Simulation summary

| crystal | space group | system | theory | theoretical band gap [eV] |
|---|---|---|---|---|
| C6Cl2N2S4 | P21/c | -1.2% biaxial strain in the (001) plane | DD-PBE0 | 1.95 |